Calculated properties

| Crystal | Space group | System | Functional | Remark | Work function [eV] |
|---|---|---|---|---|---|
| 4Hb-tantalum diselenide | - | 2D sheet, thickness of 2 layers | PBE+D3(BJ) | doubtful | 5.39 |
| AlMn₂Sb (100) surface | P2₁, no. 4 | d_slab = 14.8 Å | DFT-PBE | - | 4.28 |
| Ag2F | P-3m1 | (10-10) surface, 7.5 Å film | DFT-PBE | - | 4.76 |
| Al₃Ag (001) surface | P2/c, no. 13 | d_slab = 12.1 Å | DFT (r2SCAN) | - | 4.07 |